First-principles data

r²SCAN run on Hg₂SeTe [No. 115] finished: length of lattice vector a = 4.527 Å, c = 12.66 Å, ρ = 7.775 g/cm^3, avg. NN distance rNN = 2.747 Å, smallest interatomic separation = 2.697 Å
HSE run on Pb₈S₃SeTe₄ [No. 166], neutral Se antisite on the S site (Se_S), relative to the pure elements, supercell of 32 atoms finished: ΔEf = -0.13 eV
DFT-LDA run on PtU₂C₂(1 1 0) surface [No. 139], slab thickness = 7.4 Å finished: WF = 3.23 eV
HISS run on PtK₂Te₂ [No. 12], Sb at the Te position (Sb_Te), sublattice concentration 1/14 finished: calculated maximum gap around the Fermi energy = 0.914 eV, calculated highest occupied to lowest unoccupied eigenvalue gap = 0.914 eV, net spin magnetic moment per cell = 1 μB, largest local spin magnetic moment μ_spin = 0.290 μB